Simulation summary

## 2×1-reconstructed Si(100) slab with both atoms of every dimer singly H-terminated, O atom (in Cl2HMoO; bonded to Mo) of reacted MoO2Cl2 (split into Cl2HMoO (with H from the slab, on Si) and O (on Si)), at a coverage of 0.85/nm²
r2SCAN+rVV10 results
remark: other products may be lower
length of the O–Mo bond: 1.66 Å
perpendicular height above the outermost heavy atom of the adsorbate-free substrate: 2.6 Å

## hydroxylated monoclinic ZrO2(001), with 7.5 bridging OH per nm², O atom (in ClMoO2; bonded to Mo, and to Zr of the surface) of the adsorbed product of the step O-H* + MoO2Cl2 → O-MoO2Cl* + HCl, coverage 0.93 per nm²
r2SCAN+rVV10 results
remark: the product may have lower forms
length of the O–Mo bond: 1.75 Å
length of the O-Zr bond to the substrate: 2.32 Å
perpendicular height above the outermost heavy atom of the adsorbate-free substrate: 0.9 Å

## clean Ir(111) surface, O atom (in Cl3MoO; bonded to Mo, and to Ir of the surface) of reacted MoOCl4 (split into Cl3MoO (on Ir) and Cl (on Ir)), at a coverage of 0.98/nm²
r2SCAN+rVV10 results
remark: other products may be lower
length of the O–Mo bond: 1.77 Å
length of the O-Ir bond to the substrate: 2.05 Å
perpendicular height above the outermost heavy atom of the adsorbate-free substrate: 2.1 Å

## clean GaN(10-10) surface, O atom (in Cl2MoO2; bonded to Mo) of reacted MoO2Cl2 (split into ClMoO2 (on Ga and N) and Cl (on Ga)), at a coverage of 1.01/nm²
r2SCAN+rVV10 results
remark: other products may be lower
length of the O–Mo bond: 1.67 Å
perpendicular height above the outermost heavy atom of the adsorbate-free substrate: 2.7 Å

## 0.5 ML O(3-fold hollow)/Mo(110)-(2×1), surface O atom (bonded to 3 Mo, and to Ga of the adsorbate; 0.1 Å above the adsorbate-free surface's top heavy atom) beside intact adsorbed GaEt3, at a coverage of 0.89/nm²
r2SCAN+rVV10 results
remark: at best metastable, as a reacted form is lower
length of the O–Mo bond: 2.08 Å
surface–adsorbate O–Ga bond length: 2.16 Å

## Ru(0001), with a quarter layer of O in hcp hollows (2×2), O atom (in ClMoO2; bonded to Mo, and to Ru of the surface; one of 2 alike) of reacted MoO2Cl2 (split into ClMoO2 (on O and Ru) and Cl (on Ru)), coverage 0.99 per nm²
r2SCAN+rVV10 results
remark: other products may be lower
length of the O–Mo bond: 1.79 Å
length of the O-Ru bond to the substrate: 2.03 Å
perpendicular height above the outermost heavy atom of the adsorbate-free substrate: 0.8 Å

## hydroxylated cubic bixbyite In2O3(111) (3.4 bridging OH/nm²), O atom (in ClMoO2; bonded to Mo, and to In of the surface; one of 2 alike) of the adsorbed product of the step O-H* + MoO2Cl2 → O-MoO2Cl* + HCl, at a coverage of 0.56/nm²
r2SCAN+rVV10 results
remark: the product may have lower forms
length of the O–Mo bond: 1.73 Å
length of the O-In bond to the substrate: 2.32 Å
perpendicular height above the outermost heavy atom of the adsorbate-free substrate: 0.6 Å